Computed values

Task: estimate the r²SCAN result for Sr4Ni4Sn2Si5Ge in Cm.
Answer: average volume per atom 19.9 Å^3/atom